PET-OMat-S (machine-learned potential) predicts that O4 Ti1 V1 (I-4m2) has a lowest ω_opt(Γ) (< 0 if imaginary) of 88.39 1/cm.
r²SCAN+rVV10 gives ordered PbS0.25Se0.75 (110) (P4/mmm) (film thickness 9.1 Å) (remark: doubtful: it includes the strain energy of another functional's geometry) an E_surf of 0.41 J/m2.
PBEsol gives Al2 B1 In3 N6 (P31m) (remark: doubtful) a direction-averaged optical dielectric constant of 7.532 and a mean long-wavelength refractive index of 2.744.
MACE-MPA-0+D3(BJ) (machine-learned potential) predicts that neutral antisite In on the Al sublattice in Al1 In1 Se4 Zn1 (I-4) (35-atom simulation cell, with respect to the elemental phases) has an E_f of 0.88 eV.
WC predicts that β-Ga2O3 (100) (C2/m) (film thickness 12.1 Å) (remark: doubtful: it includes the strain energy of another functional's geometry) has an E_surf of 0.65 J/m2.
PBE predicts that Cd1 Mg1 S4 Zn2 (P3m1) has an average volume per atom of 22.3 Å³/atom.
AM05 gives the (010) surface of LiBO2 (P21/c) (6.6 Å film) a valence band maximum below the vacuum level of 6.36 eV.
HSE06@PBE predicts that a thin film exposing the (010) face of ordered Hf0.5Zr0.5O2 (thickness t ≈ 10 Å (ordered-cell indices), S substitution at the outermost O sites) has a calculated bandgap of 3.70 eV.
PBE gives a neutral N vacancy (site 8 of 8) in Sn2GeSi3N8 (Pm) (28-atom cell) a mean radial displacement of the defect's first coordination shell (positive outward) of -0.013 Å and a maximum change in position of a host atom of 0.145 Å.
PBEsol predicts that Cd1 Cu1 Mg1 O4 Zn1 (Pm) has an average volume per atom of 12.6 Å³/atom.
HSE06 gives the (11-20) surface of Al5P3As2 (R3m) (7.9 Å film) a valence band maximum below the vacuum level of 6.06 eV.
PBEsol predicts that Ga2 Nb1 Sb2 Sc1 (010) (Amm2) (film thickness 7.9 Å) has an E_surf of 1.15 J/m2.